DFT results

1. Mg₂AsBr (R3̄m, no. 166), 10 GPa: LDA near-Fermi-level density of states (DOS, window half-width ≈ 0.2 eV) 0.254 states/eV per atom, average Fermi velocity 4.227 10⁵ m/s
2. ThDy (Pm-3m): PBEsol+U (remark: not the ground state; doubtful: the cell isn't fully relaxed) near-Fermi-level density of states (DOS, window half-width ≈ 0.2 eV) 2.610 states/eV per atom, average Fermi velocity 2.261 10⁵ m/s, near-EF spin polarization -39.83 %, maximum local spin moment 4.342 μ_B
3. TaMoSSe₃ (P3m1, no. 156), biaxial ε∥ = -1%, (0001) plane: LDA near-Fermi-level density of states (DOS, window half-width ≈ 0.2 eV) 0.450 states/eV per atom
4. ordered RuGe₀.₂Si₀.₈ (R3̄m, no. 166), shear strain of +3.6% between the [11̄00] and [112̄0] directions: r2SCAN near-Fermi-level density of states (DOS, window half-width ≈ 0.2 eV) 0.137 states/eV per atom, energy relative to the unstrained structure 5.613 meV per atom, shearing stress 4.006 GPa
5. WHfS4 (I-4): PBE near-Fermi-level density of states (DOS, window half-width ≈ 0.2 eV) 1.035 states/eV per atom
6. ZrTa₄C₅ (C2/m, no. 12): PBEsol near-Fermi-level density of states (DOS, window half-width ≈ 0.2 eV) 0.284 states/eV per atom
7. half-Heusler NiZnSb, uniaxial strain ∥ [111]: +0.5%: rev-vdW-DF2 near-Fermi-level density of states (DOS, window half-width ≈ 0.2 eV) 0.368 states/eV per atom, average Fermi velocity 8.592 10⁵ m/s
8. TiPdGe (P6̄2m, no. 189), biaxial ε∥ = -2%, (0001) plane: PBEsol near-Fermi-level density of states (DOS, window half-width ≈ 0.2 eV) 0.545 states/eV per atom, energy relative to the unstrained structure 8.292 meV per atom, avg. in-plane stress (+ = tension) -4.573 GPa
9. TiVSi₂ (Pmmm, no. 47): rSCAN near-Fermi-level density of states (DOS, window half-width ≈ 0.2 eV) 0.643 states/eV per atom
10. ZrTa2 (I4/mmm), -3% uniaxial strain along [001]: rSCAN near-Fermi-level density of states (DOS, window half-width ≈ 0.2 eV) 1.268 states/eV per atom, average Fermi velocity 3.735 10⁵ m/s
11. HfRu₂NiSi₄ (Pm, no. 6): WC near-Fermi-level density of states (DOS, window half-width ≈ 0.2 eV) 0.328 states/eV per atom
12. MoWRu₄Co₂ (P6̄m2, no. 187), biaxial ε∥ = +1%, (0001) plane: PBE near-Fermi-level density of states (DOS, window half-width ≈ 0.2 eV) 1.144 states/eV per atom, near-EF spin polarization -2.19 %, maximum local spin moment 1.375 μ_B, energy relative to the unstrained structure 3.857 meV per atom, avg. in-plane stress (+ = tension) 4.639 GPa